Computed values

monoclinic Ba2ZnBiSb (P2_1/m, No. 11) was studied in r2SCAN+rVV10, where its computed band gap equals 0.09 eV.